Calculated properties

r2SCAN+U+rVV10 gives C<sub>12</sub>H<sub>24</sub>Ba<sub>2</sub>Cl<sub>2</sub>N<sub>4</sub>NiO<sub>18</sub> in #2 an effective hole mass along a direction tilted 2° from the c axis of 7.0 m0. r2SCAN+U gives Sr<sub>2</sub>FeGe<sub>2</sub>O<sub>7</sub> in #18 an effective hole mass parallel to a of 46 m0. r2SCAN+rVV10 predicts that TiO(IO3)2 in Cmc21 has a m<sub>h</sub>* along b of 0.40 m0, an effective hole mass parallel to a of 2.6 m0 and a c-axis hole effective mass of 5.0 m0. DFT-r2SCAN predicts that Cu<sub>10</sub>ZnFe<sub>4</sub>Sn<sub>5</sub>S<sub>20</sub> in #121 has an effective mass of holes in the a–b plane of 1.1 m0. DFT-r2SCAN predicts that Ag<sub>4</sub>B<sub>9</sub>Se<sub>9</sub> in #2 has a m*<sub>h</sub> (15° off [11−1]) of 0.45 m0, a m*<sub>h</sub> (8° off [1−10]) of 0.93 m0 and a m*<sub>h</sub> (8° off [111]) of 2.2 m0. r2SCAN+U gives Na<sub>2</sub>MnSiO<sub>4</sub> in #7 a hole effective mass m<sub>h</sub>* at 16° from the (100) normal of 14 m0, a m<sub>h</sub>* along b of 26 m0 and an effective hole mass along a direction tilted 16° from the c axis of 32 m0. DFT-r2SCAN gives Mn2AlCr3Se8 in R-3m an effective mass of holes in the a–b plane of 1.3 m0 and a c-axis hole effective mass of 1.0 m0. r2SCAN+U gives Sn<sub>5</sub>W<sub>8</sub>O<sub>22</sub> in #176 an effective mass of holes in the a–b plane of 2.8 m0 and a c-axis hole effective mass of 0.79 m0. r2SCAN+rVV10 gives C<sub>16</sub>H<sub>10</sub>N<sub>4</sub>O<sub>8</sub>Zn<sub>2</sub> in #14 a c-axis hole effective mass of 1.8 m0 and a m<sub>h</sub>* along b of 4.1 m0. r2SCAN+rVV10 predicts that C<sub>5</sub>H<sub>6</sub>Br<sub>2</sub>N<sub>2</sub>O<sub>2</sub> in #62 has an effective hole mass parallel to a of 1.3 m0, a c-axis hole effective mass of 3.1 m0 and a m<sub>h</sub>* along b of 7.0 m0. r2SCAN+rVV10 predicts that Cs<sub>2</sub>PdH<sub>4</sub> in #136 has an effective mass of holes in the a–b plane of 16 m0 and a c-axis hole effective mass of 7.1 m0. DFT-r2SCAN gives Ag<sub>2</sub>TeS in #4 a c-axis hole effective mass of 0.54 m0, a m<sub>h</sub>* along b of 0.72 m0 and a m<sub>h</sub>* (⊥ bc plane) of 0.85 m0.